DFT results

PBEsol predicts that a Cu dopant on a Ni site in HfCoNi₄ intermetallic (F-43m, cubic) (1/16 substitution) has a DOS within ~0.4 eV of E_F of 1.235 states/eV per atom, a spin polarization P close to the Fermi level of -48.27 %, a net spin magnetisation per cell of 8.253 μ_B and a maximum local spin moment of 1.512 μ_B.
PBEsol predicts that a (110)-oriented surface of W₅Mo₄ intermetallic (I4/mmm, tetragonal) (13.3 Å thick) has a DOS within ~0.2 eV of E_F of 0.669 states/eV per atom.
PBEsol gives Ba₂GeO₂Te₂(010) surface (P2₁/m, monoclinic) (12.8 Å thick) a theoretical minimum direct energy gap of 1.354 eV.
r2SCAN+rVV10 predicts that In substituting for Zr in Pb3Zr2TiO9 (Cm) (1 in 6) has a theoretical largest E_g near the Fermi energy of 2.991 eV and a theoretical energy gap between occupied and unoccupied states of 0.000 eV.
PBEsol predicts that a (010)-oriented surface of scandium cobalt phosphide ScCoP (Pnma, orthorhombic) (5.6 Å thick) has a DOS within ~0.2 eV of E_F of 0.705 states/eV per atom.
HSE06 predicts that a neutral Au-site vacancy (5-fold site) in La₂Au₃AgAl₄ intermetallic (P-4m2, tetragonal) (30-site supercell, all Δμ = 0 relative to the elemental phases) (remark: doubtful: it includes the strain energy of another functional's geometry) has a formation energy E_f of 2.80 eV.
r2SCAN gives W substituting for Nb in YNb2Al4 (I4/mmm) (1 in 8) an a-axis lattice constant of 6.862 angstrom, a cell parameter along the c axis of 5.452 angstrom, a mean dopant-site bond length (CN = 10) of 2.782 angstrom and a volumetric strain based on volume per atom of -1.040 %.
r2SCAN gives a neutral interstitial Xe atom in thallium chromium fluoride TlCrF₆ (R-3, rhombohedral) (supercell size: 32 atoms) a largest displacement of a host atom of 3.374 angstrom.